Computed values

crystal & symmetry & case & theory & remark & result \\
\hline
Hf/N-terminated HfN(100) with adsorbed C$_{2}$H$_{6}$ & - & - & r2SCAN+rVV10//rev-vdW-DF2 & the same calculation in rev-vdW-DF2 missed its lab check; the program warned about an electronic state & adsorption energy (negative if bound) -0.40 eV; formation energy (against CH4(g) and H2(g)) 0.40 eV \\
amorphous 1:3:2 indium-gallium-zinc oxide & - & O atom (neighbours Ga at 1.90 Å (which has 3 O), Ga at 1.91 Å (4 O), Zn at 2.17 Å (5 O), In at 2.19 Å (5 O); 2.96 Å from the defect) at an O vacancy (charge 0; the missing O was bonded to 1 In and 2 Ga; nearest metals Ga at 1.5 Å, Ga at 1.6 Å, In at 2.7 Å, Zn at 3.3 Å and In at 3.5 Å) & LAK ΔSCF on r2SCAN geometries & not checked against measurements; a learned potential made the glass & core-level O 1s binding-energy shift (relative to its element's mean in the defect-free film) 0.28 eV \\
aqueous [Cu(C3H2O4)(OH)]²⁻ & - & T-shaped, singlet, ligand bound by 2 carboxyl O; ligand, in any protonation state: malonate & ωB97M-V/SMD//B3LYP-D4 with no outer waters & - & HOMO energy -8.012 eV; LUMO energy (may be a diffuse state) 0.911 eV; continuum solvation energy -825.9 kJ/mol; dipole moment (about the center of mass) 7.63 D \\
orthorhombic (Pca2_1) Hf$_{0.5}$Zr$_{0.5}$O$_{2}$(001) ferroelectric capacitor with Ti-terminated TiN(111) electrodes at zero bias & - & 8 cation planes thick, ordered alloy, rock-salt TiN strained to fit the film, abrupt single-domain model, polarization counted from cubic fluorite, at the interface that the polarization points toward & r2SCAN+rVV10 & not checked against measurements; the film became distorted at an interface; the film reconstructed here & distance from the film's outermost cations to the electrode's first plane 2.63 Å; buckling of the electrode's first plane 0.21 Å; Bader charge of the nearer half of the electrode 5.90 e/nm²; mean Bader charge of the film's outermost O -1.41 e; greatest height of the film's O beyond its outermost cations 1.54 Å \\
SiFI2/C49-TiSi2(021) (Si-terminated, a < c < b) & - & - & RPBE//rev-vdW-DF2 & the same calculation in rev-vdW-DF2 missed its lab check; some starts fell apart, so it may be short-lived & formation energy (against HF(g), SiH4(g), HI(g) and H2(g)) -2.40 eV \\
Si2N2O & Cmc21 & P on Si's site, charge 0, spin 1/2, about C1 symmetry, nucleus: Si with 1 O at 1.65 Å and 3 N at 1.72 to 1.73 Å, 3.02 Å from the atom with the most spin & HSE06 & this charge is never the stable one; the isotropic part lacks core polarization & principal ²⁹Si hyperfine value (smallest in size) 4.21 MHz; principal ²⁹Si hyperfine value (middle in size) 6.61 MHz; principal ²⁹Si hyperfine value (largest in size) 7.55 MHz \\
adsorbate-free cubic-phase TaN(100) with structural distortion & - & surface Ta atom (bonded to 5 N, and to N of the adsorbate; 0.5 Å below the adsorbate-free surface's top heavy atom; one of 2 alike) beside intact adsorbed NH2, surface concentration Γ = 0.65 nm⁻² & PBEsol ΔSCF on r2SCAN+rVV10 geometries & its lab check passed, but had no case like this; the thin slab distorts; the surface is metastable, as it has a lower form; the slab is probably too thin, so it may be 0.4 eV off & core-level Ta 4f7/2 binding-energy shift (relative to the substrate's own line) -0.29 eV \\
α-alumina & #167 & Pt$_{\mathrm{Al}}$ center, charge +1, atom: O with 3 Al at 1.89 to 2.06 Å and 1 Pt at 2.00 Å, 2.0 Å from the defect & r2SCAN ΔSCF & such values missed their lab check & core-level O 1s binding-energy shift (relative to the perfect crystal) 0.94 eV; initial-state part of the O 1s shift (relative to the perfect crystal) 1.62 eV; final-state (screening) part of the O 1s shift (relative to the perfect crystal) -0.68 eV \\
amorphous InGaZnO$_{4}$ quenched at 270 K/ps & - & O atom (bonded to 2 In and 2 Zn at 1.97 to 2.19 Å), pristine, quenched model 5 & r2SCAN with semicore states & such values missed their lab check; a learned potential made the glass & quadrupole coupling C_Q of ¹⁷O -1.88 MHz \\
CH$_{3}$NCH on the Ni/Si-terminated NiSi(010) surface (b < a < c setting) & - & - & RPBE//rev-vdW-DF2 & the same calculation in rev-vdW-DF2 missed its lab check & formation energy (against CH4(g), NH3(g) and H2(g)) 2.36 eV \\
dissociation of gaseous LaI$_{2}$(OH) into LaI$_{2}$ and OH & - & - & r2SCAN-D4//ωB97X-D3(BJ) & not checked against measurements & bond dissociation energy at 0 K 5.39 eV \\
the gas-phase oxidative addition MoCp2 + NH3 → MoH(NH2)Cp2 & - & - & ωB97M-V//ωB97X-D3(BJ) & this method missed its lab check on activation energies & activation enthalpy at 298 K (from separated reactants, triplet path) 155.2 kJ/mol \\
Si impurity in a Σ7 [$\bar{1}$11](321) symmetric tilt boundary of BCC Mo & - & substitutional (Mo replaced), solute loading 1.08 atoms per nm² & r2SCAN & - & shortest Si-Mo distance 2.50 Å; Bader charge of the Si solute -0.61 e; expansion normal to the boundary, relative to the clean one -0.06 Å \\
wz-GaN with a cation-site Gd concentration of 4.17% & - & stress-free, one Ga$_{46}$Gd$_{2}$N$_{48}$ SQS, homogeneous ferroelectric reversal along the path through the layered-hexagonal nonpolar reference & HSE06 on r2SCAN+rVV10 geometries & not checked against measurements & switching barrier 459.6 meV per formula unit \\
2-atom gold cluster supported on bare β-Mo$_{2}$N(001) & - & minimum-energy configuration found, non-reacted with the surface & PBEsol & the same calculation in r2SCAN+rVV10 missed its lab check & binding energy per atom against isolated adatoms (positive if bound) -0.90 eV; energy to detach one atom as an isolated adatom -1.80 eV; energy per atom relative to the bulk metal 0.66 eV; binding energy per atom against free atoms (positive if bound) 3.07 eV \\
one Rh atom on free-standing monolayer 1T-PtSe2 with one Pt vacancy & - & where it lands from above & r2SCAN+rVV10 & this method missed its lab check & height above the sheet's mid-plane 2.53 Å \\
W(CH3C(CH2)(CH3)N) adsorbed on Si-terminated tetragonal WSi2(112) & - & - & rev-vdW-DF2 & - & net Bader charge on the adsorbate -0.42 e; work function change on adsorption (one adsorbate per 1.24 nm²) -0.29 eV; highest harmonic wavenumber of the adsorbate 3021 cm-1 \\
reaction N2* → 2 N* on Ru/Si-terminated CsCl-type RuSi(110) & - & - & harmonic transition-state theory on RPBE//rev-vdW-DF2 & a much lower path may exist & log10 of the forward rate constant in s⁻¹ (200 °C) -20.4; log10 of the forward rate constant in s⁻¹ (300 °C) -14.8; log10 of the forward rate constant in s⁻¹ (400 °C) -10.9; log10 of the backward rate constant in s⁻¹ (300 °C, per site at unit coverages) -4.5; log10 of the reaction probability per collision from the gas (300 °C) -29.4 \\
Sn-substituted 3C-SiC (F-43m) at a doping level of 3.0×10²¹ atoms/cm³ (6.25% of C lattice positions) & - & periodic neutral impurities, r2SCAN lattice of the undoped host, spin-orbit coupling neglected & LAK on r2SCAN geometries & not checked against measurements; the valence band edge is ill-defined & computed mean energy of the second-lowest impurity band in the gap (above the valence band edge) 0.89 eV; computed bottom of the second-lowest impurity band in the gap (above the valence band edge) 0.56 eV; computed top of the second-lowest impurity band in the gap (above the valence band edge) 1.28 eV; filling of the second-lowest impurity band in the gap 100 %; share on Sn of the second-lowest impurity band in the gap 34 %; share on Sn's neighbors of the second-lowest impurity band in the gap 20 % \\
klockmannite CuSe & P63/mmc & r2SCAN structure & r2SCAN + Boltzmann transport with a constant mean free path & not checked against measurements & transverse orbital magnetoresistance Δρ/ρ (averaged over three axes, with field times mean free path at 100 T nm) 0.91 %; transverse orbital magnetoresistance Δρ/ρ (averaged over three axes, with field times mean free path at 1000 T nm) 31 %; longitudinal orbital magnetoresistance Δρ/ρ (averaged over three axes, with field times mean free path at 100 T nm) 0.35 %; longitudinal orbital magnetoresistance Δρ/ρ (averaged over three axes, with field times mean free path at 1000 T nm) 4.2 % \\
gaseous RuCl2 & - & name: ruthenium dichloride & ωB97M-V without VV10//ωB97X-D3(BJ) & - & dipole moment 0.00 D \\
Si$_{4}$O$_{5}$N$_{2}$ on Si(001) & - & Si dangling bond (backed by three Si, a centre of the Pb family) near the interface, 0.9 Å into the Si from interface 1, total charge 0, reaction: Si• + H2 → Si-H + H & LC-ωPBE + transition-state theory with a kT/h prefactor & one path at one site in one model; the released atom ends up bonded, not free; the same calculation in HSE06 missed its lab check & log10 of the zero-point-corrected reverse rate per second (at 125 °C) 7.2; log10 of the zero-point-corrected reverse rate per second (at 400 °C) 9.8 \\
monoclinic HfO2 & P21/c & F on O's site next to N on O's site, charge -1, spin 1/2, on the O site with 4 Hf at a mean 2.20 Å and the O site with 3 Hf at a mean 2.08 Å, about C1 symmetry, nucleus: Hf with 7 O at 2.04 to 2.24 Å, 3.53 Å from the atom with the most spin & r2SCAN on HSE06 geometries & hardly checked against measurements for such a metal; the orbital term is left out, and may be large; the isotropic part lacks core polarization & isotropic ¹⁷⁷Hf hyperfine coupling a 8.83 MHz; axial ¹⁷⁷Hf hyperfine coupling b (A∥ = a + 2b) -0.34 MHz \\
NH$_{2}$/NH-terminated amorphous Si$_{3}$N$_{4}$ (4.3 NH$_{2}$/nm², 4.3 NH/nm²) & - & reaction N-H* + WOCl4 → N-WOCl3* + HCl, 1.16 nm² periodic slab, gas held at 10 Pa & transition-state theory on r2SCAN+rVV10 & this method missed its lab check on sticking probabilities; includes a surface proton's move; its edge-sharing tetrahedra may be unusually reactive; one patch of a glass that a learned potential made; the saddle may be that of another motion; the slab has a lower form & Arrhenius activation energy of the reaction from the adsorbed state (250 °C) 1.31 eV; log10 of the prefactor of the reaction from the adsorbed state in s⁻¹ (250 °C) 15.7; log10 of the rate constant of the reaction from the adsorbed state in s⁻¹ (250 °C) 3.0 \\